Task: estimate the r2SCAN result for rhombohedral ReCu₃La₄O₁₂ (space group R3m).
Answer: ΔE_f -2.42 eV atom⁻¹

Task: estimate the r2SCAN result for IrTeCl (space group P3m1).
Answer: ΔE_f -0.45 eV atom⁻¹

Q: What does r²SCAN+U give for rhombohedral NiCuKF₆ (space group R3̄m)?
A: The ΔE_f is -2.22 eV atom⁻¹.

Task: estimate the r2SCAN result for tetragonal TlMn₂SbSe (space group I4mm).
Answer: ΔE_f -0.46 eV atom⁻¹

Q: What does r2SCAN give for orthorhombic GaNi₂Gd₂ (space group Immm)?
A: The ΔE_f is -0.50 eV atom⁻¹.

Task: estimate the r2SCAN result for UPt2GaSi (space group P4/nmm).
Answer: ΔE_f -0.87 eV atom⁻¹

Q: What does r²SCAN+rVV10 give for monoclinic Pb₂Rb₂TeSe₂ (space group C2/c)?
A: The ΔE_f is -0.86 eV atom⁻¹.

Q: What does r2SCAN give for GdAg2Cd4 (space group I4/mmm)?
A: The ΔE_f is -0.18 eV atom⁻¹.

Q: What does r2SCAN give for Mo2ZnN (space group P-3m1)?
A: The ΔE_f is -0.22 eV atom⁻¹.

Q: What does PBE give for orthorhombic CdLi₂GeS₄ (space group Pmn2₁)?
A: The ΔE_f is -0.87 eV atom⁻¹.

Task: estimate the r2SCAN result for orthorhombic Ag₃KO₂ (space group Ibam).
Answer: ΔE_f -0.51 eV atom⁻¹

Task: estimate the r2SCAN result for triclinic VHfLi₂O₄ (space group P1̄).
Answer: ΔE_f -2.82 eV atom⁻¹

Task: estimate the r²SCAN+rVV10 result for CsAuTe (space group P63/mmc).
Answer: ΔE_f -0.77 eV atom⁻¹

Task: estimate the r2SCAN result for YTi3Fe6Co2 (space group P3m1).
Answer: ΔE_f -0.15 eV atom⁻¹

Task: estimate the r²SCAN+U result for trigonal Fe₅Rb₃O₉ (space group P3̄m1).
Answer: ΔE_f -1.67 eV atom⁻¹

Q: What does r2SCAN give for monoclinic KC₂N₃ (space group C2)?
A: The ΔE_f is -0.12 eV atom⁻¹.